DFT results

Calculations on a Si atom (bonded to 3 O at 1.64 to 1.72 Å and 1 Al at 2.40 Å; 3.1 Å from the defect's centre; 0.4 Å into the amorphous Al2O3 from the interface) at an O vacancy with added F (charge -1; 1.1 Å into the amorphous Al2O3 from the interface) in a stack of a-Al₂O₃ on a-SiO₂ with r2SCAN ΔSCF on HSE06 geometries (remark: atoms' shifts narrowly missed their lab check; one small model of the interface; atoms move off their sites; the frozen core made Si's shifts 12% too large in test molecules; includes this model's interface dipole) yield an EB − ⟨EB⟩ for Si 2p (average taken inside the amorphous SiO₂ without the defect) of -2.71 eV.
Calculations on an O atom (bonded to 1 Ga and 3 Zn; 2.72 Å from the defect) at an O vacancy holding one H (charge +1; as H on metal; the missing O was bonded to 1 Ga and 3 Zn; nearest metals Ga at 1.8 Å, Zn at 1.9 Å, Zn at 2.9 Å, Zn at 3.1 Å and Ga at 3.3 Å) in a-InGaZnO₄ model prepared by cooling at 3 K/ps with LAK on r2SCAN geometries (remark: such values missed their lab check; a learned potential made the glass; includes a lasting rearrangement of the glass) yield a nuclear quadrupole coupling constant C_Q of ¹⁷O of 1.70 MHz.
Calculations on the reaction Rh(CH2CHCH2)3* → Rh(CH2CHCH2)2* + CH2CHCH2* on Rh(111) precovered with 10.2 O per nm² (1.57 nm² cell) with optB88-vdW//rev-vdW-DF2 (remark: the same calculation in rev-vdW-DF2 missed its lab check on clean surfaces' barriers; the path may rise further; only an estimate, as no saddle converged) yield an activation energy from the adsorbed reactant of 0.13 eV.
Calculations on an O atom (bonded to 4 In; 3.70 Å from the defect) at interstitial H (charge +1; as a hydroxyl; nearest metals Zn at 2.4 Å, Zn at 2.5 Å, In at 2.5 Å, Zn at 2.5 Å and Ga at 2.6 Å) in a-InGaZnO (In:Ga:Zn = 5:1:6) with HSE06 on r2SCAN geometries (remark: such values missed their lab check; a learned potential made the glass) yield a nuclear quadrupole coupling constant C_Q of ¹⁷O of -2.91 MHz.